{"formula": "Hf-terminated SrHfO₃(010) covered by Ni(111)", "xc": "r²SCAN+rVV10 with HSE06 band edges", "Schottky barrier to the conduction band [eV]": 2.74}
{"formula": "cubic ScPtSb(100)/orthorhombic perovskite BaTiO₃(100) junction", "xc": "r²SCAN+rVV10 with HSE06 band edges", "valence band offset (ScPtSb relative to BaTiO₃) [eV]": 3.75, "conduction band offset (ScPtSb relative to BaTiO₃) [eV]": 1.01}
{"formula": "cubic TiN(100) on top of rhombohedral CaPdF₆(011̄2)", "xc": "r²SCAN+rVV10 with HSE06 band edges", "remark": "this method failed a lab check: a barrier's change between two metals on one substrate", "Schottky barrier to the conduction band [eV]": 0.66, "Schottky barrier to the valence band [eV]": 3.77}
{"formula": "junction between β-(InₓGa₁₋ₓ)₂O₃ (x = 0.125) and β-Al₀.₂₅In₀.₂₅Ga₁.₅O₃, coherently strained to (010)-oriented β-In₀.₂₅Ga₁.₇₅O₃", "xc": "a dielectric-dependent hybrid+SOC", "remark": "this method failed a lab check: barrier for holes", "valence band offset (β-In₀.₂₅Ga₁.₇₅O₃ relative to β-Al₀.₂₅In₀.₂₅Ga₁.₅O₃) [eV]": -0.042}